Calculated properties

With mBJ, we obtain for orthorhombic Ag<sub>2</sub>PdBr<sub>2</sub>Cl<sub>4</sub> (Pnnm, no. 58) a calculated Tran–Blaha modified Becke–Johnson (TB-mBJ) electronic band gap of 0.21 eV.